Computed values

Task: estimate the DD-RSH-CAM result for interstitial Hf in HfI4 [C2/c].
Answer: (4+/3+) thermodynamic transition level above the valence band edge 0.74 eV, (4+/3+) thermodynamic transition level below the conduction band edge 2.85 eV, (3+/2+) thermodynamic transition level above the valence band edge 1.27 eV, (3+/2+) thermodynamic transition level below the conduction band edge 2.32 eV, (2+/+) thermodynamic transition level above the valence band edge 1.98 eV and (2+/+) thermodynamic transition level below the conduction band edge 1.61 eV

Q: What does HSE06 hybrid DFT give for W_i in scheelite-type calcium tungstate?
A: The (4+/3+) thermodynamic transition level above the valence band edge is 2.05 eV, the (4+/3+) thermodynamic transition level below the conduction band edge is 3.63 eV, the (3+/2+) thermodynamic transition level above the valence band edge is 2.33 eV, the (3+/2+) thermodynamic transition level below the conduction band edge is 3.35 eV, the (2+/+) thermodynamic transition level above the valence band edge is 3.49 eV and the (2+/+) thermodynamic transition level below the conduction band edge is 2.20 eV.

Task: estimate the r2SCAN meta-GGA result for the (001) facet of KZn(HPO4)(H2PO4)·H2O [P-1] (outermost layer H, subsurface H2O2).
Answer: occupied surface-state energy relative to the VBM 0.12 eV and average surface stress (f_xx + f_yy)/2 (positive in tension) 0.7 N/m

Q: What does r2SCAN meta-GGA give for v_As in cubic boron arsenide [F-43m] (remark: v_As(0) can rearrange into a lower defect; v_As(-1) can rearrange into a lower defect)?
A: The (0/-) thermodynamic transition level above the valence band edge is 0.77 eV.

Task: estimate the HSE06 hybrid DFT result for the (20-1) surface of Zn(N3)2 [C2] (ending in half a plane of N over N, from the bulk band edges).
Answer: ionization energy 7.45 eV

Task: estimate the r2SCAN with HSE06 band edges result for Si_As in IrSbAs [P21/c] (at the chemical potential limit most favorable to the defect).
Answer: formation energy for E_F in the middle of the band gap 0.30 eV

Task: estimate the HSE06 hybrid DFT result for the (10-10) surface of BaMn2F6 [P-31m] (ending in half a plane of BaF2 over Mn, from the bulk band edges).
Answer: CBM depth below vacuum 1.72 eV

Q: What does r2SCAN meta-GGA give for the (001) facet of SrZn2Ge2 [I4/mmm] (outermost layer half a layer of Sr, subsurface Ge)?
A: The change in distance of the outermost Sr atoms from the slab midplane on relaxation is -0.24 Å.

Q: What does RPA+ on HSE06's orbitals give for aluminum interstitial migration in zinc-blende gallium arsenide (q = +3)?
A: The three-dimensional diffusion barrier is 0.95 eV.

Task: estimate the HSE06 hybrid DFT result for a statistically disordered mixed crystal of Bi0.5Lu0.5VO4 [I41/amd].
Answer: calculated band-gap energy (incl. SOC) 4.05 eV

Q: What does r2SCAN meta-GGA give for the (0001) surface of La3IrAl3Si2 [P-62m] (ending in Al3Si2 over La3Ir and, on the other side, ending in La3Ir over Al3Si2)?
A: The averaged surface energy E_surf is 1.65 J m-2 and the half the trace of the mean surface stress tensor (tensile positive) is 2.4 N/m.

Task: estimate the r2SCAN meta-GGA result for the (10-11) facet of L1₁-ordered PtCu (outermost layer half a layer of Pt, subsurface Cu).
Answer: work function φ 5.16 eV